Crystal  System  Functional  Remark  Result
4H-SiC(0001), with one OH on each top Si atom  reaction O-H* + MoO2Cl2 → O-MoOCl2(OH)*, 0.98 nm² cell, gas at 10 Pa  transition-state theory on rev-vdW-DF2//r2SCAN+rVV10  this method missed its lab check on sticking probabilities; a higher saddle may lie on the way; a lower path may exist; an unconfirmed saddle; on the hexagonally stacked one of this polytype's two terraces; the product can fall back, so it assumes a further step that takes 1 s; with estimated vibrations  log10(r_net / s⁻¹) per site at 150 °C, competing reactions neglected -16.0; log10(r_net / s⁻¹) per site at 250 °C, competing reactions neglected -14.6; log10(r_net / s⁻¹) per site at 350 °C, competing reactions neglected -14.7; log10(r_net / s⁻¹) per site at 450 °C, competing reactions neglected -14.8
gaseous Si(SH)2  name: bis(sulfanyl)silicon  ωB97M-V//ωB97X-D3(BJ)  -  proportion of Si 3p character in the extra electron's orbital in the optimised anion structure 81 %; proportion of S 3p character in the extra electron's orbital in the optimised anion structure 11 %; RMS radius of the excess-electron orbital in the relaxed anion 2.0 Å
N-Si2Ga dangling bond near the polar Al0.25Ga0.75N/Si3N4 interfaces  1.1 Å into the amorphous Si3N4 from interface 1, the metal face, (0001), of Al0.25Ga0.75N against Si3N4, total charge 0, reaction: N-H + H′2 → N-H′ + HH′  r2SCAN + transition-state theory with a kT/h prefactor  one path at one site in one model; an end point may not be fully relaxed; more than one step, with one saddle converged; not checked against measurements  log10 k_−1 (k_−1 in s⁻¹, reverse step, ZPE-corrected) at 125 °C -9.3; log10 k_−1 (k_−1 in s⁻¹, reverse step, ZPE-corrected) at 400 °C 0.0
gaseous CF2ClBr⁻  doublet, anion of: bromochlorodifluoromethane  ωB97X-D3(BJ)  -  angle between the C–Cl and C–F bonds 108 °; fluorine–carbon–fluorine angle 107 °
antipolar o-ZrO2 (Pbca) containing 3.12% Al and 3.12% Y on a cation basis plus compensating V_O on 1.56% of the O sublattice  relaxed lattice parameters and positions (zero stress), one Zr30AlYO63 SQS, no configurational averaging  HSE06 on r2SCAN+rVV10 geometries  not checked against measurements  calculated energy band gap (counting any defect levels) 5.36 eV
perovskite SrTiO3 with 1 Zn for Sr in 8 formula units  stress-free, space group Amm2  DD-PBE0 on r2SCAN+rVV10 geometries  not checked against measurements  calculated energy band gap 3.74 eV
elementary step Al(CH3CH(CH2)CH3)F* → F* + Al(CH3CH(CH2)CH3)* on the Al/Co termination of CoAl(110)  -  optB88-vdW//rev-vdW-DF2  the same calculation in rev-vdW-DF2 missed its lab check  activation energy (Ea) relative to the adsorbed reactant state 0.62 eV
adsorbed layer of SiCl on Si-terminated Mo5Si3(110)  1.01 nm² of surface per periodic cell  rev-vdW-DF2  not checked against measurements  average formation energy per adsorbate at a coverage of 1.0 nm⁻², relative to gas-phase SiH4, HCl and H2 -1.48 eV; average formation energy per adsorbate at a coverage of 2.0 nm⁻², relative to gas-phase SiH4, HCl and H2 -1.47 eV; average formation energy per adsorbate at a coverage of 3.0 nm⁻², relative to gas-phase SiH4, HCl and H2 -1.47 eV; average formation energy per adsorbate at a coverage of 4.0 nm⁻², relative to gas-phase SiH4, HCl and H2 -1.43 eV; average formation energy per adsorbate at a coverage of 6.0 nm⁻², relative to gas-phase SiH4, HCl and H2 -1.45 eV; average formation energy per adsorbate at a coverage of 7.0 nm⁻², relative to gas-phase SiH4, HCl and H2 -1.35 eV
aqueous [Bi(HO2)2(H2O2)(OH)]  distorted seesaw, singlet, ligand bound by 2 O and 1 OH, protonated at O ×3 and coordinated O; ligand, in any protonation state: peroxide  ωB97M-V/SMD//B3LYP-D4 with no outer waters  -  partial charge on Bi from IAO population analysis 1.75 e; IAO fragment charge of the H2O2 ligand -0.03 e; IAO ligand charge q(HO2), mean per ligand -0.62 e; partial charge on the hydroxide ligand from intrinsic atomic orbital analysis -0.49 e; max q_IAO(H) 0.433 e
6-atom Al cluster on the bare, p(2×2)-reconstructed Ge(100) surface with buckled dimers  most stable cluster geometry obtained, surface reaction not included  r2SCAN+rVV10  this method missed its lab check; may include a change of the surface itself; a larger cell may hold a lower, longer shape; rests on an intact structure that is metastable against reacting with the surface; the flat form isn't level  energy cost of splitting off one atom as an isolated adatom 0.04 eV
gas-phase abstraction pathway from PtCl2(CO)2 + SiCl3 to PtCl(CO)2 + SiCl4  -  ωB97X-D3(BJ)  -  Pt–Cl bond distance (reacting bond, first reactant) 2.28 Å; MBO of the reacting Pt–Cl bond in reactant 1 0.81; q(Pt) (Hirshfeld, reactant 1) 0.33 e
the reaction NH3* + F* → NH2* + HF* on Al-terminated γ-TiAl(110)  -  rev-vdW-DF2  -  breaking N-H bond distance at the TS 1.82 Å; d(H–F) at the transition state for the incipient bond 0.98 Å; rigid-slab imaginary frequency at the first-order saddle point, given as a positive number 170 cm-1; net adsorbate charge at the transition state from Bader analysis -0.88 e; zero-point energy correction to the forward activation energy -0.08 eV